Computed values

Calculations on CrB-type yttrium monosilicide with DFT (PBEsol) yield a formation enthalpy of -0.93 eV atom⁻¹. In the lab, YSi (Cmcm) shows a formation enthalpy of -135 kJ/mol (298 K).
With DFT (PBEsol), we obtain for MgTaRh2 (P4/mmm, tetragonal) a formation enthalpy of -0.53 eV atom⁻¹.
Calculations on Y6As5Bi (C2/m) with PET-OMAD-S (machine-learned potential) yield a formation enthalpy of -1.46 eV atom⁻¹.
Calculations on Co5Ni4CuAg2 (Cm, monoclinic) with MACE-MPA-0 (machine-learned potential) yield a formation enthalpy of 0.20 eV atom⁻¹.
With vdW-DF3-opt1, we obtain for Ti4InGeN2 (P-6m2, hexagonal) (remark: doubtful: it includes the strain energy of another functional's geometry) a formation enthalpy of -1.32 eV atom⁻¹.
With DFT (PBEsol), we obtain for SrCuGaN (P4/nmm, tetragonal) a formation enthalpy of -0.46 eV atom⁻¹.
Calculations on Sr2HfPbO6 (P21/c, monoclinic) with DFT (r2SCAN) yield a formation enthalpy of -2.79 eV atom⁻¹.
With DFT (r2SCAN), we obtain for ScRu4Sn3 (I4/mmm, tetragonal) a formation enthalpy of -0.39 eV atom⁻¹.
Calculations on Zr2PdPtGe2 (Pmc21, orthorhombic) with MACE-MPA-0 (machine-learned potential) yield a formation enthalpy of -0.96 eV atom⁻¹.
With PET-OMat-S (machine-learned potential), we obtain for CaIr2SiGe (I4mm, tetragonal) a formation enthalpy of -0.79 eV atom⁻¹.
Calculations on SrHfO3 (Cmcm) with hybrid DFT (HSE06) yield a formation enthalpy of -3.36 eV atom⁻¹. In the lab, SrHfO3 (monoclinic) shows a formation enthalpy of -1827 kJ/mol, or -3.787 eV/atom.
Calculations on Mg2C3 (Pnnm) with AM05 yield a formation enthalpy of 0.21 eV atom⁻¹. Measurements on Mg2C3 (Pnnm) find a formation enthalpy of 79.5 kJ/mol (298 K).
Calculations on TaW2ReSe8 (Pmm2, orthorhombic) with rVV10 yield a formation enthalpy of -0.43 eV atom⁻¹.
Calculations on LiAgHgSiSe4 (Pc, monoclinic) with PBEsol+D3(BJ) (remark: doubtful: it includes the strain energy of another functional's geometry) yield a formation enthalpy of -0.43 eV atom⁻¹.
With rev-vdW-DF2, we obtain for a freestanding sheet of InSbTe3 (P2/m, monoclinic) (layer number N = 1) a formation enthalpy of -0.11 eV atom⁻¹.
With WC, we obtain for MgCu5 (C2/m, monoclinic) (remark: doubtful: it includes the strain energy of another functional's geometry) a formation enthalpy of -0.01 eV atom⁻¹.